compound & space group & method & remark & mixing energy relative to BeCl$_2$ and BeBr$_2$ in the Ibam structure [meV per atom] \\
\hline
BeBrCl & Ima2 & r²SCAN+D3(BJ) & doubtful: it includes the strain energy of another functional's geometry & 2.297 \\